Simulation summary

formula & symmetry & system & method & remark & result \\
\hline
Li single atom on suspended monolayer h-BN containing a four-atom vacancy cluster (N + 3 nearest neighbours) & - & - & RPBE on r²SCAN+rVV10 geometries & the same calculation in r2SCAN+rVV10 missed its lab check & E$_{ads}$ at the most favorable site, referenced to the isolated atom, positive for binding 3.38 eV; relative energy of the deepest site (zero: adatom on pristine sheet) -3.44 eV \\
single Li atom on free-standing graphene with a six-atom vacancy (one ring removed) whose 6 edge atoms are substituted by N & - & - & r²SCAN+rVV10 & this method missed its lab check & E$_{ads}$ at the most favorable site, referenced to the isolated atom, positive for binding 4.69 eV; ΔE at the most stable site vs. bulk Li -3.07 eV; relative energy of the deepest site (zero: adatom on pristine sheet) -3.30 eV \\
one Y adatom on unsupported graphene with a tri-vacancy & - & - & rev-vdW-DF2 on r²SCAN+rVV10 geometries & the same calculation in r2SCAN+rVV10 missed its lab check & E$_{ads}$ at the most favorable site, referenced to the isolated atom, positive for binding 6.86 eV; E$_{TS}$ − E$_{free}$ atom for penetration through the sheet -6.16 eV; relative energy of the deepest site (zero: adatom on pristine sheet) -5.16 eV; energy difference between the penetration transition state and an adatom on the pristine sheet, positive if the transition state is higher -4.47 eV \\
aluminum & Fm$\bar{3}$m & substitutional-interstitial Mn-H pair (Mn on the Al site), 108-atom host supercell & PBEsol on rescaled r²SCAN geometries & not checked against measurements; takes r2SCAN's k-mesh correction, which is too large for this functional; the functionals find different magnetic states; may not be converged with the k-mesh & binding energy E$_{b}$ in the most energetically favorable arrangement identified (positive values indicate attraction) 0.229 eV \\
copper dialuminide & I4/mcm & H-O interstitial pair, theta-phase crystal structure, 96 atomic sites per supercell & RPBE on rescaled r²SCAN geometries & not checked against measurements & binding energy E$_{b}$ in the most energetically favorable arrangement identified (positive values indicate attraction) 0.051 eV \\
copper & Fm$\bar{3}$m & pair of substitutional Ag and F atoms on the Cu sublattice, 108-site supercell, 2.80 Å apart, on lattice sites 2.53 Å apart, sharing no host neighbours & RPBE on rescaled r²SCAN geometries & the same calculation in r2SCAN missed its lab check on indium's pairs in Cu and Ag & pair binding energy (positive when binding is favorable) 0.146 eV \\
one Ru atom on free-standing pristine monolayer 1H-MoTe2 & - & - & HSE06+rVV10 on r²SCAN+rVV10 geometries & the same calculation in r2SCAN+rVV10 missed its lab check & E$_{ads}$ at the most favorable site, referenced to the isolated atom, positive for binding 4.54 eV; E$_{TS}$ − E$_{free}$ atom for penetration through the sheet -1.63 eV \\
one S atom on free-standing monolayer h-BN with a divacancy & - & - & RPBE-D3(0) on r²SCAN+rVV10 geometries & barely checked against measurements & adsorption energy E$_{ads}$ at the most favourable site (referenced to the free atom, positive means bound) 5.89 eV; energy relative to an adatom on the pristine sheet (at its deepest site) -5.17 eV \\